Q: What does RPBE//rev-vdW-DF2 give for CH3CHCH adsorbed on Co/Si-terminated CoSi2(110) (remark: the same calculation in rev-vdW-DF2 missed its lab check)?
A: The formation energy (against CH4(g) and H2(g)) is 2.85 eV.

Task: estimate the PBEsol ΔSCF on HSE06 geometries result for a Si atom (bonded to 4 Si at 2.34 to 2.58 Å; 0.7 Å from the defect's centre; 4.5 Å into the Si from the interface) at a Si vacancy (charge -1; spin moment 1 μB; 5.1 Å into the Si from the interface) in a stack of (001)Si/Si₄O₅N₂ structure (remark: atoms' shifts narrowly missed their lab check; one small model of the interface; the mean of any spin-split line; atoms move off their sites; the defect has rebonded away from its first site; includes a move of the unpaired electrons, which photoemission may not show; the frozen core made Si's shifts 12% too large in test molecules).
Answer: core-level Si 2p binding-energy shift (relative to the mean line inside the Si without the defect) -0.28 eV